{"compound": "SnInRh3Se2", "space_group": "#166", "method": "r2SCAN+rVV10", "calculated Eg [eV]": 0.15}
{"compound": "SnZrO4", "space_group": "#65", "method": "HSE06", "calculated Eg [eV]": 3.93}
{"compound": "PrAsTe", "space_group": "Pnma", "method": "HSE06", "remark": "4f levels left out", "calculated Eg [eV]": 0.44}
{"compound": "Sn2HfO6", "space_group": "#60", "method": "DD-r2SCANH with spin-orbit coupling", "calculated Eg [eV]": 5.34}
{"compound": "Ag2CdSnTeSe3", "space_group": "Cm", "method": "HSE06", "calculated Eg [eV]": 0.58}
{"compound": "LiAl3As2Te2", "space_group": "P-4m2", "method": "HSE06", "calculated Eg [eV]": 2.05}
{"compound": "Ga4AsP3", "space_group": "#215", "method": "DD-r2SCANH with spin-orbit coupling", "calculated Eg [eV]": 1.99, "expt.": "GaP0.75As0.25 (alloy, F-43m): band gap 2.12 eV (300 K, indirect, single-crystal epitaxial film, optical measurement)"}
{"compound": "Ga2BaB2O7", "space_group": "#63", "method": "an optimally tuned hybrid with spin-orbit coupling", "calculated Eg [eV]": 7.34}
{"compound": "SnCa7Sr24O32", "space_group": "#160", "method": "PBE0", "calculated Eg [eV]": 4.24}
{"compound": "WScN3", "space_group": "#161", "method": "DD-RSH-CAM with spin-orbit coupling", "calculated Eg [eV]": 2.26}
{"compound": "Hf7IrP16O56", "space_group": "#1", "method": "HSE06", "calculated Eg [eV]": 1.90}
{"compound": "Pb2TiO4", "space_group": "Pnma", "method": "HSE06", "calculated Eg [eV]": 3.48}
{"compound": "PtAsBr", "space_group": "#131", "method": "HSE06", "calculated Eg [eV]": 0.00}
{"compound": "langasite-type HfGa5La3O14", "method": "HSE06", "calculated Eg [eV]": 5.56}
{"compound": "CdHfN2", "space_group": "P3m1", "method": "HSE06", "calculated Eg [eV]": 2.16}
{"compound": "NbCu2KSe4", "space_group": "#40", "method": "DD-r2SCANH with spin-orbit coupling", "calculated Eg [eV]": 2.68}